Relaxed structures from a DFT study of these cases:
- tris(cyclopentadienyl)lanthanum adsorbed on a full inhibitor layer of (dimethylamino)trimethylsilane (bound by SiMe3(NMe2) → SiC5H14N* + ½ H2; 2.0 per nm²) on bare W(110)
- the reaction LaCp3 → LaCp3* (between the inhibitors; LaCp3 = tris(cyclopentadienyl)lanthanum) at a full inhibitor layer of (dimethylamino)trimethylsilane (bound by SiMe3(NMe2) → SiC5H14N* + ½ H2; 2.0 per nm²) on bare W(110)
- the reaction LaCp3 → C15H14La* + H* (by C-H scission; LaCp3 = tris(cyclopentadienyl)lanthanum) at a full inhibitor layer of (dimethylamino)trimethylsilane (bound by SiMe3(NMe2) → SiC5H14N* + ½ H2; 2.0 per nm²) on bare W(110)
- tris(cyclopentadienyl)lanthanum adsorbed on a full inhibitor layer of (dimethylamino)trimethylsilane (bound by SiMe3(NMe2) → SiC5H14N* + ½ H2; 2.0 per nm²), less one molecule per cell, on bare W(110)
- the reaction LaCp3 → C15H14La* + H* (by C-H scission; LaCp3 = tris(cyclopentadienyl)lanthanum) at a full inhibitor layer of (dimethylamino)trimethylsilane (bound by SiMe3(NMe2) → SiC5H14N* + ½ H2; 2.0 per nm²), less one molecule per cell, on bare W(110)

They can include metastable forms and reference structures, such as a clean host or a free molecule. Learned potentials proposed many of the starting structures, and made any amorphous part.

A slab (C30H57LaN3Si3W84), relaxed in r2SCAN+rVV10 with the first 42 atoms held:
178
Lattice="12.9382 0 0 -5.9863 11.47 0 0 0 30" pbc="T T F"
W 3.862 0.273 6
W 11.586 0.819 6
W 6.373 1.365 6
W 1.159 1.912 6
W 8.883 2.458 6
W 3.669 3.004 6
W -1.545 3.55 6
W 6.179 4.096 6
W 0.965 4.643 6
W 8.69 5.189 6
W 3.476 5.735 6
W -1.738 6.281 6
W 5.986 6.827 6
W 0.772 7.374 6
W 8.497 7.92 6
W 3.283 8.466 6
W -1.931 9.012 6
W 5.793 9.558 6
W 0.579 10.104 6
W -4.635 10.651 6
W 3.09 11.197 6
W 0 0 8.235
W 7.724 0.546 8.235
W 2.51 1.092 8.235
W 10.235 1.639 8.235
W 5.021 2.185 8.235
W -0.193 2.731 8.235
W 7.531 3.277 8.235
W 2.317 3.823 8.235
W 10.042 4.37 8.235
W 4.828 4.916 8.235
W -0.386 5.462 8.235
W 7.338 6.008 8.235
W 2.124 6.554 8.235
W -3.09 7.101 8.235
W 4.635 7.647 8.235
W -0.579 8.193 8.235
W 7.145 8.739 8.235
W 1.931 9.285 8.235
W -3.283 9.832 8.235
W 4.441 10.378 8.235
W -0.772 10.924 8.235
W 5.805 9.549 10.44
W 3.871 0.269 10.47
W 11.589 0.826 10.473
W 6.37 1.38 10.461
W 1.165 1.918 10.478
W 8.884 2.46 10.489
W 3.666 2.99 10.475
W -1.547 3.549 10.463
W 6.182 4.114 10.476
W 0.956 4.635 10.477
W 8.682 5.183 10.49
W 3.469 5.722 10.466
W -1.745 6.263 10.481
W 5.978 6.828 10.469
W 0.776 7.386 10.478
W 8.488 7.905 10.474
W 3.28 8.471 10.476
W -1.933 9.013 10.466
W 0.586 10.111 10.486
W -4.624 10.667 10.474
W 3.075 11.188 10.472
W 0.031 0.027 12.617
W 10.282 1.654 12.618
W 5.07 2.176 12.606
W 4.784 4.917 12.615
W -0.419 5.484 12.62
W 2.109 6.565 12.623
W -3.116 7.088 12.627
W 4.592 7.67 12.593
W -0.594 8.19 12.628
W 7.134 8.768 12.597
W -3.27 9.801 12.614
W 4.435 10.358 12.605
W -0.731 10.912 12.605
W 7.773 0.515 12.671
W 2.545 1.066 12.727
W -0.174 2.713 12.698
W 7.554 3.259 12.666
W 2.285 3.859 12.658
W 9.987 4.383 12.737
W 7.304 6.06 12.738
W 1.889 9.234 12.809
C 9.42 0.27 14.306
H 4.24 10.898 14.484
C 0.816 3.372 14.616
H 7.876 3.253 14.707
C 8.894 3.781 14.663
H 1.851 3.861 14.69
H 9.988 1.13 14.757
H 5.025 5.89 15.043
H 6.527 11.272 15.041
N 2.647 1.106 15.098
H 4.686 1.657 15.05
N 7.132 6.098 15.123
H 9.509 3.042 15.194
H 0.219 4.127 15.152
N 1.954 9.336 15.183
H 5.906 4.37 15.331
H -2.764 7.132 15.323
H 6.199 7.99 15.259
H 7.968 8.038 15.337
H -3.942 10.551 15.288
H 3.593 2.991 15.417
H 2.684 7.363 15.362
H 3.938 8.612 15.399
H -0.143 9.623 15.379
H -2.195 10.822 15.355
H 0.395 7.943 15.452
H 6.025 0.373 15.602
Si 1.073 1.824 15.616
C 3.77 1.931 15.595
C 5.882 5.435 15.569
C 7.085 7.481 15.655
C 2.932 8.36 15.738
Si 2.381 11.034 15.691
C -3.165 11.22 15.667
Si 8.575 5.215 15.797
C 0.636 8.964 15.761
C -0.225 0.504 15.865
H 11.766 1.004 16.086
C -2.965 6.411 16.123
C 6.873 0.507 16.266
H 7.109 1.575 16.279
H -2.043 5.835 16.255
H 2.66 5.041 16.638
H 5.724 5.57 16.646
H 3.948 1.752 16.664
H 6.996 11.373 16.741
H 7.024 7.478 16.754
H 2.892 8.338 16.832
H -3.202 11.246 16.766
H 0.666 9 16.858
H -3.16 6.963 17.048
H 4.44 10.459 17.035
H 0.297 6.203 17.084
C 3.475 10.933 17.217
H 6.601 0.201 17.281
C 1.351 2.338 17.429
H 7.31 3.789 17.439
H 2.139 3.093 17.492
C 8.073 4.568 17.493
C 2.395 5.609 17.52
H 9.649 0.483 17.569
H 0.383 2.749 17.739
C 1.153 6.243 17.742
H -1.611 3.766 17.766
H 8.946 4.143 17.995
H 2.98 10.396 18.032
H 1.593 1.493 18.078
H 7.698 5.363 18.146
C 3.251 5.924 18.595
H 4.27 5.585 18.718
C -1.49 3.935 18.829
H -1.629 6.144 18.98
C 1.247 6.965 18.952
H 0.467 7.567 19.397
C -1.511 5.188 19.468
C 2.54 6.758 19.487
H 4.123 2.48 19.583
H 11.642 1.868 19.657
C -1.328 2.937 19.825
La 1.188 4.275 19.762
C 3.48 2.74 20.413
H 2.924 7.179 20.406
H 2.069 1.011 20.524
C 2.397 1.968 20.906
C -1.338 4.976 20.853
C -1.246 3.581 21.073
H 4.331 4.671 21.11
C 3.593 3.89 21.218
H -1.33 5.741 21.618
C 1.847 2.645 22.01
H -1.144 3.098 22.031
C 2.571 3.846 22.193
H 1.021 2.304 22.615
H 2.405 4.576 22.973

A slab (C30H57LaN3Si3W84), relaxed in r2SCAN+rVV10 with the first 42 atoms held:
178
Lattice="12.9382 0 0 -5.9863 11.47 0 0 0 30" pbc="T T F"
W 3.862 0.273 6
W 11.586 0.819 6
W 6.373 1.365 6
W 1.159 1.912 6
W 8.883 2.458 6
W 3.669 3.004 6
W -1.545 3.55 6
W 6.179 4.096 6
W 0.965 4.643 6
W 8.69 5.189 6
W 3.476 5.735 6
W -1.738 6.281 6
W 5.986 6.827 6
W 0.772 7.374 6
W 8.497 7.92 6
W 3.283 8.466 6
W -1.931 9.012 6
W 5.793 9.558 6
W 0.579 10.104 6
W -4.635 10.651 6
W 3.09 11.197 6
W 0 0 8.235
W 7.724 0.546 8.235
W 2.51 1.092 8.235
W 10.235 1.639 8.235
W 5.021 2.185 8.235
W -0.193 2.731 8.235
W 7.531 3.277 8.235
W 2.317 3.823 8.235
W 10.042 4.37 8.235
W 4.828 4.916 8.235
W -0.386 5.462 8.235
W 7.338 6.008 8.235
W 2.124 6.554 8.235
W -3.09 7.101 8.235
W 4.635 7.647 8.235
W -0.579 8.193 8.235
W 7.145 8.739 8.235
W 1.931 9.285 8.235
W -3.283 9.832 8.235
W 4.441 10.378 8.235
W -0.772 10.924 8.235
W 5.805 9.547 10.444
W 3.866 0.269 10.476
W 11.582 0.821 10.468
W 6.367 1.378 10.465
W 1.168 1.917 10.476
W 8.882 2.459 10.487
W 3.671 2.985 10.465
W -1.54 3.554 10.467
W 6.186 4.116 10.473
W 0.956 4.643 10.469
W 8.686 5.183 10.49
W 3.476 5.728 10.461
W -1.744 6.267 10.481
W 5.985 6.831 10.469
W 0.774 7.385 10.483
W 8.49 7.906 10.477
W 3.282 8.472 10.477
W -1.932 9.016 10.468
W 0.582 10.11 10.489
W -4.623 10.668 10.478
W 3.07 11.184 10.472
W 0.023 0.029 12.611
W 10.264 1.645 12.615
W 5.056 2.176 12.598
W 2.306 3.871 12.611
W 4.794 4.926 12.608
W 2.134 6.589 12.617
W -3.102 7.082 12.622
W 4.602 7.671 12.603
W -0.588 8.179 12.625
W 7.135 8.771 12.607
W -3.275 9.823 12.617
W 4.438 10.356 12.618
W -0.751 10.919 12.622
W 7.759 0.507 12.67
W -0.197 2.704 12.659
W 7.551 3.258 12.662
W 9.988 4.376 12.732
W -0.396 5.454 12.659
W 7.31 6.061 12.745
W 2.499 1.094 12.771
W 1.887 9.235 12.814
C 9.397 0.263 14.312
C 0.71 3.726 14.426
H 1.786 4.155 14.535
H 4.216 10.893 14.503
C 8.925 3.769 14.644
H 7.882 3.295 14.702
H 9.951 1.118 14.779
H 0.16 4.555 14.931
H 5.094 5.85 15.146
N 7.196 6.089 15.131
N 2.449 1.366 15.155
H 4.537 1.665 15.154
H 9.508 3.01 15.183
H -2.733 7.208 15.23
N 1.915 9.315 15.194
H 6.224 7.956 15.311
H 7.993 8.05 15.327
H 12.279 0.324 15.397
H 3.607 3.144 15.379
H 6.002 4.34 15.36
H 2.633 7.343 15.421
H 3.896 8.581 15.425
H -0.193 9.577 15.368
H 5.942 0.333 15.54
H 0.366 7.907 15.461
H -4.362 10.902 15.469
H -2.601 10.987 15.548
C 3.65 2.086 15.641
Si 0.937 2.278 15.6
C 5.979 5.399 15.625
C 7.136 7.469 15.673
Si 2.316 11.031 15.672
C 2.461 0.036 15.818
Si 8.675 5.236 15.758
C 2.887 8.35 15.77
C 0.593 8.935 15.763
C -2.869 6.451 16.012
C -0.434 1.12 16.112
H -1.925 5.898 16.058
C 6.782 0.49 16.211
H 7 1.562 16.208
H 11.595 1.718 16.234
H 3.763 1.967 16.726
H 5.882 5.507 16.71
H 7.115 7.458 16.772
H 2.42 0.144 16.913
H 2.854 8.371 16.865
H 0.605 8.986 16.86
H -2.999 6.97 16.968
H -0.197 0.671 17.083
H 2.023 3.975 17.1
H 4.365 10.505 17.053
H 6.503 0.194 17.228
H 0.301 6.251 17.221
C 3.389 10.966 17.216
C 1.34 3.134 17.26
H 7.524 3.812 17.494
C 8.292 4.589 17.486
H 9.548 0.525 17.55
H 0.381 3.504 17.643
H 3.81 6.302 17.791
H 4.476 3.702 17.938
H 9.207 4.145 17.893
H 1.769 2.426 17.978
H 2.893 10.443 18.039
H 7.981 5.373 18.182
C 0.184 6.353 18.292
H -1.52 4.982 18.747
C 4.007 5.746 18.698
C 4.348 4.373 18.776
H 1.747 7.84 18.821
C -0.771 5.68 19.096
C 0.935 7.199 19.129
H 0.091 1.474 19.654
La 1.719 4.568 19.903
C 3.985 6.26 20.01
C 4.528 4.042 20.133
H 3.771 7.281 20.291
C -0.605 6.117 20.424
H 2.632 1.288 20.516
C 0.526 2.024 20.477
H 4.796 3.07 20.52
C 0.463 7.041 20.452
C 1.863 1.924 20.932
C 4.293 5.205 20.899
H -1.192 3.219 21.221
C -0.154 2.934 21.308
H -1.19 5.802 21.275
H 0.826 7.569 21.323
H 4.374 5.285 21.974
C 2.003 2.77 22.051
C 0.761 3.407 22.277
H 2.901 2.906 22.636
H 0.54 4.104 23.073

A slab (C15H42N3Si3W84), relaxed in r2SCAN+rVV10 with the first 42 atoms held:
147
Lattice="12.9382 0 0 -5.9863 11.47 0 0 0 25" pbc="T T F"
W 3.862 0.273 6
W 11.586 0.819 6
W 6.373 1.365 6
W 1.159 1.912 6
W 8.883 2.458 6
W 3.669 3.004 6
W -1.545 3.55 6
W 6.179 4.096 6
W 0.965 4.643 6
W 8.69 5.189 6
W 3.476 5.735 6
W -1.738 6.281 6
W 5.986 6.827 6
W 0.772 7.374 6
W 8.497 7.92 6
W 3.283 8.466 6
W -1.931 9.012 6
W 5.793 9.558 6
W 0.579 10.104 6
W -4.635 10.651 6
W 3.09 11.197 6
W 0 0 8.235
W 7.724 0.546 8.235
W 2.51 1.092 8.235
W 10.235 1.639 8.235
W 5.021 2.185 8.235
W -0.193 2.731 8.235
W 7.531 3.277 8.235
W 2.317 3.823 8.235
W 10.042 4.37 8.235
W 4.828 4.916 8.235
W -0.386 5.462 8.235
W 7.338 6.008 8.235
W 2.124 6.554 8.235
W -3.09 7.101 8.235
W 4.635 7.647 8.235
W -0.579 8.193 8.235
W 7.145 8.739 8.235
W 1.931 9.285 8.235
W -3.283 9.832 8.235
W 4.441 10.378 8.235
W -0.772 10.924 8.235
W 5.805 9.547 10.444
W 3.866 0.269 10.477
W 11.583 0.821 10.466
W 6.367 1.377 10.466
W 1.169 1.917 10.477
W 8.882 2.459 10.487
W 3.672 2.984 10.465
W -1.539 3.554 10.467
W 6.186 4.115 10.473
W 0.957 4.643 10.468
W 8.686 5.183 10.489
W 3.476 5.728 10.459
W -1.744 6.268 10.481
W 5.985 6.831 10.468
W 0.773 7.385 10.483
W 8.491 7.908 10.477
W 3.281 8.472 10.476
W -1.932 9.017 10.469
W 0.581 10.11 10.49
W -4.622 10.669 10.479
W 3.07 11.184 10.472
W 0.024 0.028 12.609
W 10.264 1.647 12.611
W 5.056 2.176 12.598
W 2.304 3.869 12.608
W 4.794 4.927 12.604
W 2.135 6.588 12.615
W -3.102 7.082 12.621
W 4.602 7.671 12.602
W -0.587 8.18 12.627
W 7.135 8.771 12.606
W -3.273 9.826 12.619
W 4.439 10.357 12.616
W -0.75 10.917 12.628
W 7.76 0.505 12.669
W -0.197 2.706 12.657
W 7.551 3.259 12.663
W 9.987 4.377 12.733
W -0.398 5.453 12.662
W 7.309 6.06 12.741
W 2.5 1.098 12.777
W 1.891 9.231 12.818
C 9.393 0.268 14.307
C 0.709 3.738 14.421
H 1.785 4.161 14.534
H 4.216 10.902 14.501
C 8.931 3.774 14.648
H 7.889 3.298 14.706
H 9.946 1.125 14.774
H 0.161 4.578 14.911
H 5.095 5.837 15.145
N 7.195 6.089 15.145
N 2.443 1.41 15.168
H 4.531 1.71 15.191
H 9.518 3.018 15.187
H -2.705 7.205 15.223
N 1.966 9.301 15.212
H 6.218 7.954 15.304
H 7.986 8.052 15.32
H 12.316 0.335 15.352
H 3.596 3.194 15.351
H 6.01 4.336 15.382
H 2.799 7.373 15.417
H 3.987 8.681 15.418
H -0.149 9.453 15.421
H 5.908 0.266 15.515
H 0.5 7.817 15.526
H -4.342 10.936 15.493
C 3.637 2.147 15.65
Si 0.93 2.32 15.646
C 5.978 5.397 15.635
H -2.584 11.047 15.574
C 7.131 7.472 15.672
Si 2.308 11.035 15.664
C 2.471 0.085 15.839
Si 8.683 5.244 15.753
C 2.997 8.389 15.772
C 0.677 8.859 15.809
C -2.873 6.473 16.022
C -0.439 1.129 16.081
H -1.932 5.925 16.13
C 6.743 0.45 16.188
H 6.931 1.528 16.176
H 11.573 1.704 16.173
H 3.732 2.071 16.741
H 5.87 5.515 16.721
H 7.11 7.474 16.772
H 2.426 0.2 16.932
H 2.975 8.401 16.868
H 0.711 8.933 16.906
H -3.055 7.024 16.951
H -0.23 0.678 17.057
H 4.363 10.599 17.06
H 6.469 0.156 17.207
H 2.034 3.953 17.223
C 3.373 11.03 17.216
C 1.28 3.166 17.296
H 9.5 0.599 17.532
H 7.59 3.791 17.504
C 8.323 4.6 17.491
H 0.349 3.634 17.635
H 9.256 4.203 17.904
H 2.893 10.504 18.046
H 1.59 2.464 18.076
H 7.981 5.381 18.176

A slab (C30H57LaN3Si3W84), relaxed in r2SCAN+rVV10 with the first 42 atoms held:
178
Lattice="12.9382 0 0 -5.9863 11.47 0 0 0 30" pbc="T T F"
W 3.862 0.273 6
W 11.586 0.819 6
W 6.373 1.365 6
W 1.159 1.912 6
W 8.883 2.458 6
W 3.669 3.004 6
W -1.545 3.55 6
W 6.179 4.096 6
W 0.965 4.643 6
W 8.69 5.189 6
W 3.476 5.735 6
W -1.738 6.281 6
W 5.986 6.827 6
W 0.772 7.374 6
W 8.497 7.92 6
W 3.283 8.466 6
W -1.931 9.012 6
W 5.793 9.558 6
W 0.579 10.104 6
W -4.635 10.651 6
W 3.09 11.197 6
W 0 0 8.235
W 7.724 0.546 8.235
W 2.51 1.092 8.235
W 10.235 1.639 8.235
W 5.021 2.185 8.235
W -0.193 2.731 8.235
W 7.531 3.277 8.235
W 2.317 3.823 8.235
W 10.042 4.37 8.235
W 4.828 4.916 8.235
W -0.386 5.462 8.235
W 7.338 6.008 8.235
W 2.124 6.554 8.235
W -3.09 7.101 8.235
W 4.635 7.647 8.235
W -0.579 8.193 8.235
W 7.145 8.739 8.235
W 1.931 9.285 8.235
W -3.283 9.832 8.235
W 4.441 10.378 8.235
W -0.772 10.924 8.235
W -1.94 9.02 10.447
W 5.806 9.557 10.444
W 3.878 0.274 10.467
W 11.595 0.823 10.473
W 6.38 1.382 10.461
W 1.166 1.921 10.483
W 8.885 2.458 10.488
W 3.666 2.989 10.474
W -1.544 3.552 10.465
W 6.181 4.111 10.47
W 0.965 4.652 10.499
W 8.675 5.185 10.475
W 3.471 5.717 10.456
W -1.737 6.283 10.502
W 5.972 6.829 10.47
W 0.766 7.372 10.475
W 8.486 7.907 10.469
W 3.282 8.457 10.469
W 0.579 10.107 10.483
W -4.622 10.671 10.473
W 3.08 11.191 10.479
W 0.035 0.013 12.634
W 10.315 1.647 12.616
W 5.095 2.181 12.614
W 4.785 4.908 12.602
W -3.146 7.129 12.598
W 4.612 7.666 12.57
W 7.123 8.775 12.598
W -3.271 9.824 12.6
W 4.426 10.354 12.635
W -0.726 10.936 12.571
W 7.799 0.536 12.731
W 2.578 1.06 12.708
W -0.154 2.694 12.707
W 7.561 3.262 12.653
W 2.291 3.84 12.653
W 10 4.374 12.742
W 7.289 6.055 12.708
W 2.093 6.569 12.734
W -0.59 8.216 12.75
W 1.926 9.279 12.73
W -0.492 5.451 12.753
H -1.712 4.889 14.042
C 9.434 0.369 14.423
C 0.262 6.601 14.412
H 4.111 10.895 14.542
H 10.244 1.2 14.557
C 8.841 3.816 14.636
C 0.893 3.232 14.655
H 7.83 3.275 14.668
H 1.923 3.708 14.734
C 1.692 6.596 14.824
C -0.279 7.943 14.835
C 2.129 8.005 14.775
C 0.889 8.867 14.768
H 6.828 11 14.772
H 4.963 5.678 15.011
N 2.739 1.03 15.067
H 4.778 1.57 15.064
H 9.461 3.078 15.147
N 7.041 6.052 15.091
H -3.033 7.278 15.054
H -3.742 10.431 15.131
H 0.278 3.979 15.174
H 5.928 7.831 15.247
H 3.059 8.335 15.221
H 5.964 4.225 15.257
H 7.683 8.067 15.284
H 0.869 9.838 15.263
H -2.012 10.806 15.304
H 3.673 2.913 15.426
H 2.185 5.815 15.377
C 5.861 5.277 15.524
H -1.142 8.1 15.467
C -0.065 0.257 15.616
Si 1.148 1.674 15.63
C 3.851 1.851 15.592
C 6.87 7.419 15.625
C -3.022 11.132 15.576
Si 8.537 5.268 15.728
H 11.868 0.642 15.768
H 4.568 9.579 15.799
C -3.106 6.581 15.904
H 6.394 0.338 16.005
H 6.986 1.979 15.994
H -2.12 6.127 16.03
Si 8.862 0.44 16.237
C 7.109 1.01 16.481
H 7.132 11.082 16.47
H 5.707 5.369 16.607
H 4.002 1.666 16.664
H 10.448 2.37 16.668
H 6.842 7.416 16.727
H -3.121 11.099 16.67
H -3.339 7.178 16.789
H 3.73 5.98 16.916
H -2.244 9.027 16.871
C 4.321 9.645 16.861
N 3.018 10.303 17.071
H 1.364 4.736 17.176
C 9.997 1.566 17.252
H 4.307 8.63 17.264
La 1.036 8.031 17.371
H 5.134 10.189 17.363
H 6.852 1.127 17.537
C 1.286 2.019 17.481
C 8.199 4.731 17.506
H 7.526 3.874 17.583
H 10.82 1.005 17.702
H 0.347 2.463 17.831
H 2.085 2.707 17.758
C 3.054 6.069 17.752
C -1.625 9.001 17.752
H -0.747 11.037 17.788
C 1.811 5.41 17.891
H 1.426 1.091 18.045
H 9.149 4.445 17.968
H 9.435 2.03 18.067
H 7.785 5.544 18.11
C -0.831 10.058 18.233
C 2.848 10.494 18.523
H -1.991 6.952 18.561
C -1.495 7.909 18.643
H 1.977 11.112 18.732
C 3.246 6.872 18.895
H 2.716 9.532 19.039
H 3.728 10.963 18.985
C 1.241 5.808 19.117
H 4.12 7.469 19.117
C -0.226 9.627 19.44
H 0.294 5.471 19.513
C 2.123 6.721 19.734
C -0.652 8.314 19.698
H 0.402 10.22 20.089
H -0.384 7.718 20.556
H 1.982 7.2 20.691

A slab (C30H57LaN3Si3W84), relaxed in r2SCAN+rVV10 with the first 42 atoms held:
178
Lattice="12.9382 0 0 -5.9863 11.47 0 0 0 30" pbc="T T F"
W 3.862 0.273 6
W 11.586 0.819 6
W 6.373 1.365 6
W 1.159 1.912 6
W 8.883 2.458 6
W 3.669 3.004 6
W -1.545 3.55 6
W 6.179 4.096 6
W 0.965 4.643 6
W 8.69 5.189 6
W 3.476 5.735 6
W -1.738 6.281 6
W 5.986 6.827 6
W 0.772 7.374 6
W 8.497 7.92 6
W 3.283 8.466 6
W -1.931 9.012 6
W 5.793 9.558 6
W 0.579 10.104 6
W -4.635 10.651 6
W 3.09 11.197 6
W 0 0 8.235
W 7.724 0.546 8.235
W 2.51 1.092 8.235
W 10.235 1.639 8.235
W 5.021 2.185 8.235
W -0.193 2.731 8.235
W 7.531 3.277 8.235
W 2.317 3.823 8.235
W 10.042 4.37 8.235
W 4.828 4.916 8.235
W -0.386 5.462 8.235
W 7.338 6.008 8.235
W 2.124 6.554 8.235
W -3.09 7.101 8.235
W 4.635 7.647 8.235
W -0.579 8.193 8.235
W 7.145 8.739 8.235
W 1.931 9.285 8.235
W -3.283 9.832 8.235
W 4.441 10.378 8.235
W -0.772 10.924 8.235
W 5.816 9.563 10.45
W 3.881 0.255 10.469
W 11.591 0.819 10.481
W 6.375 1.356 10.496
W 1.155 1.917 10.476
W 8.874 2.475 10.459
W 3.675 2.974 10.474
W -1.541 3.556 10.479
W 6.176 4.109 10.477
W 0.951 4.631 10.47
W 8.683 5.189 10.491
W 3.47 5.723 10.454
W -1.757 6.268 10.463
W 5.987 6.832 10.465
W 0.77 7.378 10.479
W 8.501 7.916 10.485
W 3.291 8.48 10.473
W -1.917 9.013 10.475
W 0.589 10.102 10.466
W -4.605 10.663 10.458
W 3.079 11.19 10.487
W 10.259 1.634 12.597
W 7.538 3.241 12.645
W 2.269 3.867 12.629
W 4.779 4.908 12.608
W 2.151 6.574 12.588
W -3.1 7.085 12.636
W 4.639 7.653 12.585
W -0.573 8.163 12.584
W 7.124 8.763 12.603
W 6.939 11.467 12.628
W 7.741 0.518 12.651
W 2.499 1.116 12.729
W 5.008 2.231 12.661
W -0.186 2.755 12.727
W 9.995 4.372 12.714
W -0.4 5.437 12.657
W 7.284 6.042 12.727
W 1.957 9.257 12.749
W -3.293 9.838 12.694
W 4.435 10.358 12.749
W -0.764 10.909 12.722
C 11.387 0.379 14.123
H 10.841 1.347 14.465
C 0.607 3.99 14.488
H 1.743 4.218 14.533
C 4.04 1.354 14.642
C 8.931 3.814 14.625
H 0.214 5.083 14.57
H 7.87 3.382 14.689
C -3.482 11.045 14.716
C 4.841 0.102 14.837
C 2.585 1.051 14.844
C -2.119 10.455 14.792
H -3.247 7.551 14.919
H 7.701 0.858 14.96
H 4.452 2.311 15.001
H 2.051 6.732 15.017
N 2.043 8.851 15.026
Si 3.298 10.227 15.024
H 11.787 0.092 15.099
N 7.149 6.053 15.128
H 3.671 7.493 15.063
H -4.347 10.53 15.104
H 9.472 3.03 15.166
H 5.088 5.61 15.172
H 7.708 8.103 15.203
H -1.982 6.386 15.289
H 5.982 7.787 15.329
H -1.934 9.52 15.308
H 1.864 1.643 15.394
C 2.643 7.581 15.421
H 5.676 0.107 15.528
H 6.133 4.208 15.453
H 0.124 8.145 15.501
H 0.31 9.904 15.537
C 8.36 0.29 15.648
H 3.232 3.987 15.629
C -2.963 6.729 15.613
C 6.966 7.428 15.638
C 6.015 5.272 15.663
Si 8.722 5.341 15.659
C 0.797 8.971 15.778
H 9.091 1.015 16.015
H 11.136 2.588 16.292
Si 0.379 3.665 16.352
H 7.744 0.012 16.503
H 2.649 7.474 16.517
H -0.563 1.368 16.587
H -2.868 7.198 16.6
H 5.01 9.066 16.567
C 4.268 9.86 16.626
C 3.063 4.084 16.704
H 5.914 5.427 16.747
H 7.038 7.464 16.736
C -0.876 2.381 16.834
H -1.121 5.567 16.808
H 7.145 10.808 16.777
H 2.875 5.146 16.925
H 0.987 8.911 16.861
H -3.833 8.998 16.879
H 6.589 1.92 16.981
H 0.544 6.088 16.99
H 4.779 10.769 16.952
N 1.952 3.223 17.156
H 3.986 3.808 17.214
C -0.145 5.262 17.18
La 3.382 0.673 17.367
H 3.56 9.602 17.423
C 8.589 4.85 17.473
H 7.903 4.017 17.646
C -4.052 9.733 17.637
C -5.075 10.7 17.577
H 9.578 4.525 17.816
C 6.053 1.575 17.855
H -1.107 2.424 17.901
H 0.474 10.844 17.883
H 8.289 5.684 18.115
C 5.991 0.239 18.328
H -0.242 5.138 18.261
C 1.825 3.365 18.621
H 5.241 3.452 18.722
C 5.327 2.376 18.756
C -5.022 11.459 18.765
H 1.85 4.418 18.93
C -3.365 9.892 18.859
H 0.283 0.78 19.039
H 0.894 2.925 18.973
H 2.651 2.865 19.138
H -2.54 9.285 19.202
C 5.234 0.229 19.516
C -3.965 10.963 19.558
C 4.805 1.544 19.772
H -0.962 10.834 20.126
H -3.677 11.328 20.532
H 4.231 1.868 20.629
